Simulation summary

- AlIn3 (Pm-3m): GGA-PBE (remark: doubtful: the cell and its end members may not have kept one structure) enthalpy of mixing ΔH_mix with respect to pure Fm3̄m aluminum and Fm3̄m indium 128.8 meV per atom